{"compound": "Al", "space_group": "Fm-3m", "system": "Be on Al's site at the top of the slip by 1/6[11-2] on (111)", "method": "DFT-r2SCAN", "nearest-neighbour distance of Be at the site closest to the fault plane [Å]": 2.693, "dNN(Be) far from the fault [Å]": 2.768, "defect relaxation volume away from the fault, in the bulk-like region [Å³]": -6.4}